1. amorphous Ta₂O₅ sandwiched between TiN(001) electrodes with 5.2 additional O atoms/nm², O atom (bonded to 2 Ta at 1.92 to 2.08 Å and 1 Ti at 2.59 Å; 2.4 Å into the amorphous Ta2O5 from the electrode's outer plane) in a stack: r²SCAN (remark: one small model of the interface) Bader atomic charge Q_B(O) in the electronic ground state -1.27 e, number of electrons gained by the core-ionized atom in bands within ~1 eV of E_F 0.00
2. bare monoclinic ZrO2(-111), surface O atom (bonded to 2 Zr, and to Si of the adsorbate; 0.1 Å above the adsorbate-free surface's top heavy atom) beside reacted SiHCl3 (split into Cl2HSi (on O and Zr) and Cl (on Zr)), coverage 0.75 per nm²: r2SCAN on r2SCAN+rVV10 geometries (remark: other products may be lower) Bader effective charge of oxygen in the ground state -1.52 e, Q_Bader of O (final state, incl. core-hole charge) -0.89 e